Simulation summary

Mg6CuAu5 in Cmmm
functional: DFT-r2SCAN
ΔEf: -0.52 eV atom⁻¹

ClLa3O3 in R-3
functional: DFT-r2SCAN
ΔEf: -3.22 eV atom⁻¹

C12H14N10O in P-1
functional: r2SCAN+rVV10
ΔEf: -0.18 eV atom⁻¹

ScTaRuRh in F-43m
functional: DFT-r2SCAN
ΔEf: -0.65 eV atom⁻¹